{"compound": "a free-standing (010) film of 8 cation layers cut from polar orthorhombic (Pca21) HfO2", "system": "polar axis c, with 2 H2O taken up on each face per 26 Å² cell", "method": "one-shot HSE06 on r²SCAN+rVV10 orbitals and geometries", "remark": "not checked against measurements", "energy relative to the bulk monoclinic (P21/c) phase and free H2O at 0 K [meV per cation]": 58.0, "energy of the crystal that it was cut from relative to the bulk monoclinic (P21/c) phase [meV per cation]": 71.9}
{"compound": "free-standing ZrO2 slab (parent phase: monoclinic P21/c, orientation: (111), cation layers: 5)", "system": "4 H2O(ads) per side per cell, cell area 49 Å²", "method": "PBEsol on r²SCAN+rVV10 geometries", "remark": "not checked against measurements", "energy relative to the bulk monoclinic (P21/c) phase and free H2O at 0 K [meV per cation]": -70.7}